First-principles data

Task: estimate the r2SCAN+rVV10 result for Sn6In4Zn2Ba7Br2 [R3m, #160].
Answer: shear modulus 22 GPa and Young's modulus 54 GPa

Q: What does r²SCAN give for Al2C3N6 [R-3c, #167]?
A: The shear modulus is 58 GPa and the Young's modulus is 149 GPa.

Q: What does HSE06+D3 give for B6P (boron subphosphide) [R-3m, #166]?
A: The volume is 8 Å³/atom.

Task: estimate the r²SCAN result for VNbLa2O6 [P21/c, #14].
Answer: volume 13 Å³/atom

Task: estimate the RPBE result for the (001) surface of NbSiSb [P4/nmm, #129] (slab: large).
Answer: adsorption energy of H by RPBE 0.20 eV, adsorption energy of CO by RPBE -0.28 eV and adsorption energy of H less that of CO by RPBE 0.48 eV

Task: estimate the r²SCAN result for ZnRuNi6 [P4/mmm, #123].
Answer: volume 11 Å³/atom

Task: estimate the r2SCAN, Reuss's bound at 300 K result for Cu5Ni2Zr2 [C2/m, #12].
Answer: Reuss bulk modulus at 300 K by r2SCAN 155.7 GPa

Task: estimate the r²SCAN result for LiBeGaAs2 [P-4m2].
Answer: shear modulus 58 GPa and Young's modulus 137 GPa

Q: What does r2SCAN+rVV10 give for Hf3ThY6Rb2O18 [P21/m, #11]?
A: The energy of formation is -3.7 eV/atom.

Task: estimate the r²SCAN result for L12 CuPt3 [Pm-3m, #221].
Answer: energy of formation -0.1 eV/atom

Q: What does r2SCAN+rVV10 give for the (110) surface of CdY2Se4 [Imma, #74]?
A: The surface energy is 0.5 J/m2.

Task: estimate the r²SCAN result for Ni5TiTe2 [I4/mmm, #139].
Answer: energy of formation -0.3 eV/atom